The reaction [C4H9O3P]H* + HfI4 → [C4H9O3P]HfI3* + HI at a full inhibitor layer of butylphosphonic acid (bound by BuPO3H2 + OH* → PC4H10O3* + H2O; 3.4 per nm²) on amorphous SiO2 with 4.1×10¹⁴ OH/cm² (in-plane cell area 1.45 nm²) was studied in rev-vdW-DF2//r2SCAN+rVV10 (remark: not checked against measurements; a chelated product may be lower; one patch of a glass that a learned potential made; the slab has a lower form), where its reaction energy (from the separated reactants to the adsorbed products) equals -1.28 eV and its reaction energy (from the separated reactants to the separated products) equals -0.81 eV.
The reaction [C6H6N]* + MoO2Cl2 → Cl* + [C6H6N]MoO2Cl at a full inhibitor layer of aniline (bound by aniline + OH* → C6H6N* + H2O; 4.3 per nm²), less one molecule per cell, on amorphous InGaZnO4 with 6.9×10¹⁴ OH/cm² (in-plane cell area 1.16 nm²) was studied in r2SCAN+rVV10 (remark: not checked against measurements; in the adsorbed product the ligand only bridges to the surface; one patch of a glass that a learned potential made; the slab has a lower form), where its reaction energy (from the separated reactants to the adsorbed products) equals -0.68 eV.
The reaction [C4H4N]* + HfCp(NMe2)3 → NMe2* + [C4H4N]Hf(C5H5)(NMe2)2* (HfCp(NMe2)3 = (cyclopentadienyl)tris(dimethylamido)hafnium) at a full inhibitor layer of pyrrole (bound by pyrrole → C4H4N* + ½ H2; 4.0 per nm²) on bare Cu(111) (1.48 nm² cell) was studied in rev-vdW-DF2//r2SCAN+rVV10 (remark: not checked against measurements; a surface atom is drawn up, over an unknown barrier), where its reaction energy (from the separated reactants to the adsorbed products) equals 0.15 eV.
BHOC(CH3)(CHC(CH3)(O))* → BH* + acac* on Co(0001) (acac: acetylacetonate) was studied in optB88-vdW//rev-vdW-DF2 (remark: not checked against measurements), where its reaction energy (each species adsorbed separately) equals 0.50 eV.